Calculations on Ge₂SnTe₂S₂ in Cm with DFT (LDA) (remark: doubtful: it includes the strain energy of another functional's geometry) yield an energy of mixing ΔE_mix (reference states: Ge₂SnTe₄ and Ge₂SnS₄, both in space group C2/m) of 18.55 meV per atom.